Calculated properties

r²SCAN+rVV10 predicts that CsTl2PBr6 (R3m) has an electron density of states mass of 0.82 m_e, an effective density of conduction states at 300 K of 1.9e+19 per cm³, a distance to the next conduction band of 0.30 eV, a hole mass of 1.4 m_e, a hole density of states mass of 4.0 m_e and an effective density of valence states at 300 K of 2e+20 per cm³. r²SCAN+rVV10 predicts that Ba3Sn2Sb2 (C2/m) has a formation energy of -1.0 eV per atom. DFT-r2SCAN gives TiCr2Pt9 (P4/mmm) a formation energy of -0.5 eV per atom. Experimentally, CoNi (Fm-3m) has a saturation moment per atom of 1.2 μB (extrapolated to 0 K and infinite field, magnetic induction). DFT-r2SCAN predicts that CoNi (P4/nmm) has a magnetic moment of 1.3 μB per atom. DFT-HSE06 predicts that ZrMo2O8 (C2/m) has a calculated band gap of 4.3 eV. DFT-HSE06 gives Mg3CdCl8 (R-3m) a calculated band gap of 5.6 eV. r²SCAN+U gives NaCu4O(PO4)2Cl (P21/c) a nearest neighbours (P–O) of 1.52 Å, a nearest neighbours (Cu–O) of 1.84 Å, a nearest neighbours (Na–O) of 2.25 Å and a nearest neighbours (Cu–Cl) of 2.45 Å. DFT-r2SCAN gives ScPd6Si4 (P-6m2) an elastic constant (C11) of 245 GPa, an elastic constant (C12) of 130 GPa, an elastic constant (C13) of 155 GPa, an elastic constant (C33) of 215 GPa and an elastic constant (C44) of 71.8 GPa. DFT-r2SCAN predicts that AlB2 (P6/mmm) has a reflectance (450 nm) of 45 %, a reflectance (550 nm) of 55 %, a reflectance (633 nm) of 75 % and a reflectance (650 nm) of 79 %. r²SCAN+U gives CaBiCr2O6 (Pmn21) a bulk modulus of 189 GPa. r²SCAN+U+rVV10 predicts that CuMn5O12 (C2/m) has a hole mass (along a) of 2.7 m_e and a hole mass (along b) of 35 m_e. r²SCAN+rVV10 predicts that TlPb2Br5 (I4/mcm) has an electron mass (in the ab plane) of 0.50 m_e and an electron mass (along c) of 4.5 m_e.